| compound | space group | case | method | ionization energy [eV] |
|---|---|---|---|---|
| Sr3Al2O6 | I4/mmm | (101) surface, 11.0 Å film | r²SCAN | 4.6 |
| yttrium scandium nitride YSc2N3 | P4/nmm | (100) slab, 8.2 Å slab | MS-PBEl | 2.6 |